DFT results

formula & space group & system & method & result & experimental value \\
\hline
CdAlBS$_{4}$ & I-4 & Be dopant on a B site ($\mathrm{Be_{B}}$) & the study of a defect (r2SCAN+rVV10, against HSE06's band edges, with one trapped carrier's self-interaction removed) & formation energy of the defect with the Fermi level at mid-gap, under growth conditions that favour it 0.42 eV & - \\
Zn$_{12}$Sn$_{12}$BiAs$_{6}$P$_{17}$ & C2 & - & r2SCANh & calculated band gap with SOC 1.24 eV; D$_{calc}$ 4.99 g/cm3; energy above the lowest-energy combination of other phases 17 meV/atom & - \\
HfV$_{2}$O$_{6}$ & C2/m & - & HSE06 & mean atomic volume 13.6 Å3/atom & - \\
Na$_{4}$P$_{2}$Se$_{6}$ & P2$_{1}$/c & - & HSE06 & calculated electronic band gap 2.83 eV & - \\
ZnBe$_{2}$SeS$_{2}$ & Cmc2$_{1}$ & - & HSE06 & net spin moment 0.00 μB/atom & - \\
anatase hafnium oxide & - & - & HSE06 & formation energy from the elements -3.63 eV atom⁻¹ & HfO2 (phase not stated): formation enthalpy = -273.6 kcal/mol (298.15 K, combustion calorimetry) \\
LiYH$_{4}$ & Pban & - & HSEsol & formation energy from the elements -0.56 eV atom⁻¹ & - \\
CaMgHf2O6 & R-3, #148 & - & HSE06 & calculated minimum direct band gap 6.79 eV & - \\
BaPbBi4PdTiSi12O36 & P312 & - & r2SCAN & D$_{calc}$ 4.97 g/cm3; cohesive energy of the solid 5.80 eV atom⁻¹ & - \\
ScTi5N3 & Imma & (103) surface & r2SCAN & E$_{surf}$ 2.03 J/m² & - \\
K$_{4}$Li$_{3}$Tl$_{2}$Ga$_{3}$F$_{18}$(10-14) surface & R-3m & - & r2SCAN & E$_{surf}$ 0.38 J/m² & - \\
Hf15Os16 & Fm-3m & no spin & r2SCAN & formation energy from the elements -0.62 eV atom⁻¹ & - \\
Li$_{4}$TeO$_{5}$ & P-1 & ion: Cu, by: interstitial, directions: 1 & HSE06 (on a learned potential's structures, which DFT didn't relax again where its forces were small, with any size correction from that potential's own relaxations, and in HSE06's lattice) & copper interstitial migration energy along the most favorable pathway (HSE06) 0.61 eV & - \\
Mg$_{12}$C$_{15}$H$_{16}$I$_{8}$Br$_{16}$ & P1 & - & r2SCAN & net spin moment 0.00 μB/atom & - \\
In$_{3}$GaN$_{4}$ & Pmn2$_{1}$ & - & r2SCAN & net spin moment 0.00 μB/atom & - \\
CrMnFeAl$_{3}$Si$_{3}$ & C2/m & - & r2SCAN & calculated electronic band gap 0.54 eV & - \\
TcB3O8 & P21, #4 & - & r2SCAN+rVV10 & rigidity modulus 27 GPa; elastic modulus 66 GPa & - \\
Th3TeO8 & Cm & - & r2SCAN+rVV10 & formation energy from the elements -3.39 eV atom⁻¹ & - \\
Ni$_{8}$Pt$_{19}$Ag$_{8}$Be & P-3m1 & - & r2SCAN & formation energy from the elements -0.09 eV atom⁻¹ & - \\
Y$_{2}$Zr$_{2}$O$_{6}$ClF & R3m & - & r2SCAN+rVV10 & net spin moment 0.00 μB/atom & - \\
AuGa$_{2}$AlAs$_{2}$Te$_{2}$ & P-4m2 & - & r2SCAN+rVV10 & net spin moment 0.00 μB/atom & - \\
MgNiO$_{3}$ & R3c & - & r2SCAN+U & mean atomic volume 9.1 Å3/atom & - \\
ternary skutterudite Rh2Ge3Se3 & R-3 & - & r2SCAN+rVV10 & mean atomic volume 19.6 Å3/atom & - \\
ScHf$_{2}$NbC$_{3}$N & Pmma & - & r2SCAN & D$_{calc}$ 9.52 g/cm3; energy above the lowest-energy combination of other phases 27 meV/atom; cohesive energy of the solid 7.60 eV atom⁻¹; D(E$_{F}$) 0.19 per eV per atom & - \\
KSr2Y2Ge2O8(AsO4) & Ibca & Ga on Ge's site & r2SCAN, against HSE06's band edges & distance of the deepest charge transition level from the closer band edge 1.61 eV; acceptor level position above E$_{v}$ 1.61 eV & - \\
In5As4P & Cm & - & r2SCAN & D$_{calc}$ 5.39 g/cm3; energy above the lowest-energy combination of other phases 3 meV/atom; cohesive energy of the solid 3.07 eV atom⁻¹ & - \\
RhNbO$_{4}$ & Pna2$_{1}$ & - & HSEsol & formation energy from the elements -2.04 eV atom⁻¹ & - \\
Y$_{2}$(CN$_{2}$)$_{3}$ (yttrium carbodiimide) & R-3c & - & r2SCAN & electron band mass 1.67 m_e & - \\
FePtP$_{6}$ & C2/m & - & HSE06 & calculated minimum direct band gap 0.58 eV & - \\
ScTa$_{2}$S$_{4}$ & P2$_{1}$/m & - & r2SCAN & mean atomic volume 20.3 Å3/atom & - \\
ilmenite-type MgSnO3 & R-3 & - & HSE06 & net spin moment 0.00 μB/atom & - \\
Co4ZnB4 & Immm, #71 & - & r2SCAN & mean atomic volume 8.5 Å3/atom & - \\